Calculated properties

We ran mBJ on Ba₂ZrSnO₆ (#123) (-2.4% isotropic strain within the (001) plane) (remark: doubtful) and found that its mh* (harmonic average over directions) is 1.808 m_e.

When ordered In₀.₂₅Ga₀.₇₅N (#6) (under uniaxial strain of +1% in the [010] direction) is calculated with LDA, the mh* (harmonic average over directions) is 0.284 m_e.